Relaxed structures from a DFT study of CH2CF2 adsorbed on Rh(100)

They can include metastable forms and reference structures, such as a clean host or a free molecule. Learned potentials proposed many of the starting structures, and made any amorphous part.

A slab (C2F2H2Rh80), relaxed in rev-vdW-DF2 with the first 48 atoms held:
86
Lattice="10.7803 0 0 0 10.7803 0 0 0 22.5" pbc="T T F"
Rh 0 0 6
Rh 2.695 0 6
Rh 5.39 0 6
Rh 8.085 0 6
Rh 0 2.695 6
Rh 2.695 2.695 6
Rh 5.39 2.695 6
Rh 8.085 2.695 6
Rh 0 5.39 6
Rh 2.695 5.39 6
Rh 5.39 5.39 6
Rh 8.085 5.39 6
Rh 0 8.085 6
Rh 2.695 8.085 6
Rh 5.39 8.085 6
Rh 8.085 8.085 6
Rh 1.347 1.347 7.906
Rh 4.043 1.347 7.906
Rh 6.738 1.347 7.906
Rh 9.433 1.347 7.906
Rh 1.347 4.043 7.906
Rh 4.043 4.043 7.906
Rh 6.738 4.043 7.906
Rh 9.433 4.043 7.906
Rh 1.347 6.738 7.906
Rh 4.043 6.738 7.906
Rh 6.738 6.738 7.906
Rh 9.433 6.738 7.906
Rh 1.347 9.433 7.906
Rh 4.043 9.433 7.906
Rh 6.738 9.433 7.906
Rh 9.433 9.433 7.906
Rh 0 0 9.811
Rh 2.695 0 9.811
Rh 5.39 0 9.811
Rh 8.085 0 9.811
Rh 0 2.695 9.811
Rh 2.695 2.695 9.811
Rh 5.39 2.695 9.811
Rh 8.085 2.695 9.811
Rh 0 5.39 9.811
Rh 2.695 5.39 9.811
Rh 5.39 5.39 9.811
Rh 8.085 5.39 9.811
Rh 0 8.085 9.811
Rh 2.695 8.085 9.811
Rh 5.39 8.085 9.811
Rh 8.085 8.085 9.811
Rh 1.348 1.342 11.739
Rh 6.738 1.35 11.736
Rh 9.432 1.348 11.739
Rh 4.042 1.351 11.742
Rh 1.348 4.049 11.739
Rh 4.042 4.039 11.742
Rh 6.738 4.041 11.736
Rh 9.431 4.043 11.739
Rh 1.345 6.739 11.731
Rh 4.042 6.737 11.73
Rh 6.737 6.739 11.728
Rh 9.432 6.736 11.731
Rh 1.345 9.432 11.731
Rh 4.043 9.435 11.731
Rh 6.737 9.432 11.729
Rh 9.432 9.435 11.731
Rh 2.703 5.401 13.549
Rh 0.021 2.698 13.627
Rh 2.675 2.697 13.618
Rh 5.395 2.695 13.561
Rh 8.087 2.695 13.56
Rh 5.394 5.392 13.554
Rh 8.079 5.392 13.554
Rh 10.774 5.409 13.556
Rh 2.694 8.086 13.554
Rh 5.387 8.085 13.555
Rh 8.086 8.085 13.555
Rh 10.779 8.087 13.554
Rh 2.702 10.771 13.55
Rh 5.394 10.779 13.555
Rh 8.08 10.779 13.554
Rh 10.774 10.765 13.556
C 0.537 2.735 15.615
C 2.018 2.722 15.615
H 2.427 1.807 16.067
H 2.442 3.638 16.05
F 10.774 3.858 16.213
F 10.75 1.653 16.256

A slab (C2F2H2Rh80), relaxed in rev-vdW-DF2 with the first 48 atoms held:
86
Lattice="10.7803 0 0 0 10.7803 0 0 0 22.5" pbc="T T F"
Rh 0 0 6
Rh 2.695 0 6
Rh 5.39 0 6
Rh 8.085 0 6
Rh 0 2.695 6
Rh 2.695 2.695 6
Rh 5.39 2.695 6
Rh 8.085 2.695 6
Rh 0 5.39 6
Rh 2.695 5.39 6
Rh 5.39 5.39 6
Rh 8.085 5.39 6
Rh 0 8.085 6
Rh 2.695 8.085 6
Rh 5.39 8.085 6
Rh 8.085 8.085 6
Rh 1.347 1.347 7.906
Rh 4.043 1.347 7.906
Rh 6.738 1.347 7.906
Rh 9.433 1.347 7.906
Rh 1.347 4.043 7.906
Rh 4.043 4.043 7.906
Rh 6.738 4.043 7.906
Rh 9.433 4.043 7.906
Rh 1.347 6.738 7.906
Rh 4.043 6.738 7.906
Rh 6.738 6.738 7.906
Rh 9.433 6.738 7.906
Rh 1.347 9.433 7.906
Rh 4.043 9.433 7.906
Rh 6.738 9.433 7.906
Rh 9.433 9.433 7.906
Rh 0 0 9.811
Rh 2.695 0 9.811
Rh 5.39 0 9.811
Rh 8.085 0 9.811
Rh 0 2.695 9.811
Rh 2.695 2.695 9.811
Rh 5.39 2.695 9.811
Rh 8.085 2.695 9.811
Rh 0 5.39 9.811
Rh 2.695 5.39 9.811
Rh 5.39 5.39 9.811
Rh 8.085 5.39 9.811
Rh 0 8.085 9.811
Rh 2.695 8.085 9.811
Rh 5.39 8.085 9.811
Rh 8.085 8.085 9.811
Rh 1.348 1.35 11.731
Rh 4.042 1.35 11.731
Rh 6.731 1.347 11.739
Rh 9.439 1.347 11.739
Rh 1.346 4.043 11.731
Rh 4.045 4.043 11.731
Rh 6.738 4.044 11.739
Rh 9.433 4.044 11.739
Rh 1.349 6.738 11.729
Rh 4.042 6.738 11.729
Rh 6.74 6.737 11.736
Rh 9.431 6.737 11.736
Rh 1.346 9.433 11.731
Rh 4.044 9.433 11.731
Rh 6.741 9.433 11.742
Rh 9.43 9.433 11.742
Rh 0.01 10.773 13.55
Rh 5.38 10.773 13.55
Rh 2.695 0.001 13.554
Rh 8.085 0.02 13.617
Rh 0.017 2.701 13.556
Rh 2.695 2.696 13.554
Rh 5.373 2.701 13.556
Rh 8.085 2.674 13.626
Rh 0.002 5.396 13.554
Rh 2.695 5.389 13.556
Rh 5.388 5.396 13.554
Rh 8.085 5.389 13.56
Rh 0.001 8.081 13.554
Rh 2.695 8.088 13.556
Rh 5.389 8.081 13.554
Rh 8.085 8.08 13.561
C 8.084 0.673 15.615
C 8.085 2.154 15.616
H 7.168 0.257 16.057
H 9 0.256 16.058
F 6.982 2.709 16.235
F 9.187 2.708 16.236

A slab (C2F2H2Rh80), relaxed in rev-vdW-DF2 with the first 48 atoms held:
86
Lattice="10.7803 0 0 0 10.7803 0 0 0 22.5" pbc="T T F"
Rh 0 0 6
Rh 2.695 0 6
Rh 5.39 0 6
Rh 8.085 0 6
Rh 0 2.695 6
Rh 2.695 2.695 6
Rh 5.39 2.695 6
Rh 8.085 2.695 6
Rh 0 5.39 6
Rh 2.695 5.39 6
Rh 5.39 5.39 6
Rh 8.085 5.39 6
Rh 0 8.085 6
Rh 2.695 8.085 6
Rh 5.39 8.085 6
Rh 8.085 8.085 6
Rh 1.347 1.347 7.906
Rh 4.043 1.347 7.906
Rh 6.738 1.347 7.906
Rh 9.433 1.347 7.906
Rh 1.347 4.043 7.906
Rh 4.043 4.043 7.906
Rh 6.738 4.043 7.906
Rh 9.433 4.043 7.906
Rh 1.347 6.738 7.906
Rh 4.043 6.738 7.906
Rh 6.738 6.738 7.906
Rh 9.433 6.738 7.906
Rh 1.347 9.433 7.906
Rh 4.043 9.433 7.906
Rh 6.738 9.433 7.906
Rh 9.433 9.433 7.906
Rh 0 0 9.811
Rh 2.695 0 9.811
Rh 5.39 0 9.811
Rh 8.085 0 9.811
Rh 0 2.695 9.811
Rh 2.695 2.695 9.811
Rh 5.39 2.695 9.811
Rh 8.085 2.695 9.811
Rh 0 5.39 9.811
Rh 2.695 5.39 9.811
Rh 5.39 5.39 9.811
Rh 8.085 5.39 9.811
Rh 0 8.085 9.811
Rh 2.695 8.085 9.811
Rh 5.39 8.085 9.811
Rh 8.085 8.085 9.811
Rh 1.347 1.346 11.73
Rh 4.045 1.348 11.731
Rh 6.738 1.345 11.731
Rh 9.433 1.349 11.728
Rh 1.347 4.044 11.731
Rh 4.045 4.042 11.731
Rh 6.738 4.045 11.731
Rh 9.433 4.042 11.728
Rh 1.348 6.741 11.742
Rh 4.042 6.731 11.739
Rh 6.739 6.737 11.739
Rh 9.433 6.74 11.736
Rh 1.348 9.429 11.742
Rh 4.042 9.439 11.739
Rh 6.739 9.433 11.74
Rh 9.433 9.431 11.736
Rh 2.688 0.01 13.549
Rh 2.687 5.38 13.55
Rh 5.396 0.017 13.556
Rh 8.091 0.002 13.554
Rh 10.776 0.001 13.555
Rh 0.003 2.695 13.555
Rh 2.696 2.695 13.554
Rh 5.392 2.695 13.554
Rh 8.084 2.695 13.555
Rh 5.396 5.372 13.556
Rh 8.091 5.388 13.554
Rh 10.776 5.389 13.555
Rh 2.716 8.085 13.618
Rh 5.37 8.085 13.627
Rh 8.084 8.085 13.56
Rh 10.776 8.085 13.561
C 3.372 8.082 15.616
C 4.852 8.082 15.617
H 2.956 7.166 16.057
H 2.954 8.997 16.059
F 5.407 6.979 16.235
F 5.407 9.184 16.237
